Computed values

| Compound | Symmetry | Case | Functional | Remark | Result |
|---|---|---|---|---|---|
| Pt$_2$FePd intermetallic | Imm2, orthorhombic | - | HSE06 | - | net magnetization 1.12 μ_B/atom |
| ordered Ta$_{0.5}$Nb$_{0.5}$Al$_3$ | Cmmm, orthorhombic | - | PBEsol | - | DOS near E$_F$ (about ±0.4 eV) 0.173 states/eV per atom; ΔE relative to the P4/mmm configuration -0.183 meV/atom |
| Ge3C4 | C2/m | - | r2SCAN | - | average volume per atom 11.2 Å^3/atom |
| Hf$_2$CrNi intermetallic | P4/mmm, tetragonal | on the lattice of Hf2CrPt | LDA | - | DOS near E$_F$ (about ±0.2 eV) 1.196 states/eV per atom; Fermi velocity averaged over the Fermi surface 2.780 10⁵ m/s; spin polarization around the Fermi energy -28.01 %; maximum site-projected spin moment 1.007 Bohr magnetons |
| TiAgGe2 | P4/nmm | on the lattice of HfAgGe2 | HSE03 | - | DOS near E$_F$ (about ±0.2 eV) 0.492 states/eV per atom |
| FePt$_6$Cd intermetallic | P4/mmm, tetragonal | - | r2SCAN+SOC | - | DOS near E$_F$ (about ±0.2 eV) 0.694 states/eV per atom; maximum site-projected spin moment 3.468 Bohr magnetons; maximum absolute local orbital moment 0.044 Bohr magnetons |
| Ti$_4$NiRh intermetallic | P4/mmm, tetragonal | -3% biaxial strain in the (001) plane, other dimensions held | r2SCAN | - | energy difference ΔE with respect to the unstrained lattice 37.10 meV/atom; mean biaxial stress (tension positive) -13.19 GPa |
| Ba$_3$GeO$_5$ | P$\bar{4}$3m, cubic | - | r2SCAN | doubtful | m$_h$* (harmonic average over directions) 1.078 m0 |
| ZnCdHg$_4$S$_2$Se$_4$ | Cm, monoclinic | +1.5% biaxial strain in the (100) plane | Stillinger-Weber (force field) | - | average volume per atom 26.5 Å^3/atom |
| MnRh$_7$ intermetallic | Fm$\bar{3}$m, cubic | - | PBEsol | - | net magnetization 0.00 μ_B/atom |
| CH$_7$F$_5$N$_6$O$_2$S | P$\bar{1}$, triclinic | at 3 GPa | HSE06+D3(BJ) | doubtful | m$_h$* (harmonic average over directions) 7.677 m0 |
| SrTiN$_2$O$_8$ | C2/c, monoclinic | -3.6% biaxial strain in the (100) plane | r2SCAN | - | largest Sr–ligand distance in the first coordination shell 2.779 angstrom; lattice strain perpendicular to the (100) planes 3.147 % |
| Ga$_2$Al$_6$N$_4$Sb$_3$As | Cm, monoclinic | +3% uniaxial strain along [010] | PBEsol | - | average volume per atom 18.4 Å^3/atom |
| BaNiGe$_2$ (barium nickel germanide) | R$\bar{3}$m, rhombohedral | - | PBEsol | - | DOS near E$_F$ (about ±0.2 eV) 0.437 states/eV per atom; Fermi velocity averaged over the Fermi surface 5.202 10⁵ m/s |
| ordered GaAs$_{0.5}$Sb$_{0.5}$ | R3m, rhombohedral | +2% biaxial strain in the (10-10) plane, other dimensions held | LDA | - | DOS near E$_F$ (about ±0.2 eV) 0.036 states/eV per atom |
| Cd$_3$Pb$_3$Se$_2$Te$_4$ | Cm, monoclinic | on the lattice of Cd3Hg3Se2Te4 | HSE06 | - | theoretical band gap 1.24 eV |
| FeIr$_7$ intermetallic | Fm$\bar{3}$m, cubic | - | BEEF-vdW | not the ground state | net magnetization 0.48 μ_B/atom |
| BaSrHgGe (barium strontium mercury germanide) | P$\bar{4}$3m, cubic | - | MS-B86bl | doubtful: it includes the strain energy of another functional's geometry | ΔE relative to the F$\bar{4}$3m configuration 60.22 meV/atom |
| V4InAlC2 | P-6m2 | - | SCAN | - | DOS near E$_F$ (about ±0.2 eV) 0.607 states/eV per atom |
| PbGe$_4$SiN$_8$ | I$\bar{4}$, tetragonal | +0.8% uniaxial strain along [001] | PBEsol | - | energy difference ΔE with respect to the unstrained lattice 0.251 meV/atom; uniaxial stress (tension positive) 1.010 GPa |
| Sr$_2$NI | R$\bar{3}$m, rhombohedral | - | PBEsol | doubtful | m$_h$* (harmonic average over directions) 2.955 m0 |
| ordered GaTe$_{0.25}$S$_{0.75}$ | Pm, monoclinic | P1 order with 39% unlike pairs | rev-vdW-DF2 | - | theoretical band gap 0.86 eV |
| Ge6STe5 | C2/m | - | MACE-MPA-0 (machine-learned potential) | - | formation energy from the elements -0.10 eV per atom |
| Sr$_2$AuSb (strontium gold antimonide) | Fm$\bar{3}$m, cubic | - | RPA@r2SCAN | - | formation energy from the elements -1.02 eV per atom |
| Ti$_6$CrSb$_2$ (titanium chromium antimonide) | Amm2, orthorhombic | - | MACE-MPA-0 (machine-learned potential) | doubtful: it relaxed to a cell whose proportions differ from the given one's by over 8% | formation energy from the elements -0.34 eV per atom |
| Al5BNP3As2 | Pm | -1% biaxial strain in the (100) plane | HSE06 | - | average volume per atom 17.4 Å^3/atom |
| Li$_2$Ta$_2$Se$_3$S | P3m1, trigonal | - | r2SCAN | - | average volume per atom 17.5 Å^3/atom |
| Rh$_2$Co$_8$Ni intermetallic | C2/m, monoclinic | - | SOGGA11 | doubtful: it includes the strain energy of another functional's geometry | formation energy from the elements 0.04 eV per atom |
| Ca2Au2AsSb | P3m1 | +1% biaxial strain in the (0001) plane | MACE-MPA-0 (machine-learned potential) | - | energy difference ΔE with respect to the unstrained lattice 2.032 meV/atom; mean biaxial stress (tension positive) 1.303 GPa |
| SrCaPd$_2$O$_6$ (strontium calcium palladium oxide) | Amm2, orthorhombic | -2.4% uniaxial strain along [010] | HSE06 | - | theoretical band gap 2.17 eV |
| BaTi$_2$O$_5$ (barium titanium oxide) | Pnma, orthorhombic | -0.8% uniaxial strain along [010] | r2SCAN | - | largest Ba–ligand distance in the first coordination shell 3.082 angstrom; mean ε$_{trans}$ 0.345 % |
| AuZnAs | P-42m | - | HSE06 | doubtful: it includes the strain energy of another functional's geometry | formation energy from the elements 0.00 eV per atom |